formula; space group; functional; remark; ΔH_mix relative to MgCN₂ (R-3m) and CdCN₂ (R-3m) [meV atom⁻¹]
CdMg₂C₃N₆; C2/m; hybrid DFT (HSE06); doubtful: it includes the strain energy of another functional's geometry; 6.296